{"compound": "triclinic Cs4Se2Te3S", "space_group": "P1", "method": "DFT-LDA", "remark": "doubtful: it includes the strain energy of another functional's geometry", "Cs2SeS2–Cs2SeTe2 mixing energy (Cmc21 endmembers as reference) [meV per atom]": 13.44}